ordered Mg$_{0.5}$Cd$_{0.5}$Cl$_{2}$, freestanding sheet; vdW-DF2; electron affinity 3.7 eV
orthorhombic Ta$_{2}$O$_{5}$ (Pmmn, no. 59); r2SCANh; computed widest gap near the Fermi level 3.444 eV; computed gap between filled and empty levels 3.444 eV [measured: Ta2O5 (phase not stated): band gap = 3.9 eV]
HfSnO4 (P2/c), (001) surface, 7.9 Å film; HSE06@PBE; electron affinity 3.4 eV
hexagonal CaFCl (P6$_{3}$/mmc, no. 194), neutral interstitial H, supercell of 24 atoms; SCAN; computed widest gap near the Fermi level 2.727 eV; computed gap between filled and empty levels 2.727 eV
cubic Ag$_{3}$Bi (Pm-3m, no. 221), Cd at the Bi position, substituted fraction x = 1/8; TPSS (remark: doubtful: it includes the strain energy of another functional's geometry); substitution energy -0.5 eV
rhombohedral ordered Ge$_{0.75}$Si$_{0.25}$ (R3m, no. 160), Sb at the Ge position (next to 4 Ge), substituted fraction x = 1/48; DFT (r2SCAN) (remark: doubtful); substitution energy 0.9 eV
PdCuP (P-62m); DFT (r2SCAN); lattice constant a 6.091 Å; lattice constant c 3.795 Å
Ti3VC2N2 (R3m); DFT-PBEsol; lattice constant a 2.979 Å; lattice constant c 29.11 Å
emplectite (CuBiS$_{2}$), (1 0 0)-oriented surface, thickness t = 9.2 Å; DFT-PBEsol; surface energy 0.4 J/m²
Sc2InAlN4 (P3m1), (11-20) surface, 3.5 Å film; HSEsol; computed band gap 2.8 eV
tetragonal CsHF$_{2}$ (I4/mcm, no. 140); PBE+D3; volume 19 Å³ per atom
monoclinic TiSnSe$_{4}$ (P2/m, no. 10), Bi at the Se position (next to 1 Sn and 2 Ti), substituted fraction x = 1/16; r2SCAN+D3(BJ); lattice constant a 6.305 Å; lattice constant b 3.783 Å; lattice constant c 6.601 Å; mean distance from the doped site to its 3 nearest neighbours 2.857 Å; change in volume per atom 7.320 %